Calculated properties

β-Si$_{3}$N$_{4}$(0001) surface with NH$_{2}$ and NH densities of 6.0 and 6.0 nm⁻², then with 0.7 nm⁻² of HF added, recoil ejection of SiF(NH2) from the surface, SiF(NH$_{2}$) recoiling as a unit along the outward normal, bound to the surface by 2 Si–N bonds, its Si initially 1.57 Å below the uppermost atom, 1.50 nm² supercell at 0 K
functional: DFT (r2SCAN)
mean silicon-nitrogen bond length to the surface before the kick: 1.70 angstrom
d_Si–N (intragroup, before kick): 1.70 angstrom
d_Si–F (intragroup, before kick): 1.62 angstrom
mean d_N-H within the group before the kick: 1.02 angstrom
net charge of the group from Bader analysis before the impulse: 1.50 e
atoms-in-molecules (AIM) charge on the kicked Si before the impulse: 3.12 e